PBE+D3(BJ) gives a nanosheet of ordered PtSe0.25S1.75 [P3m1, #156] (3 monolayers) a mean distance to the nearest neighbour of 2.399 Å, a height between the outermost atoms of 12.21 Å and a mean spacing of the layers of 4.778 Å.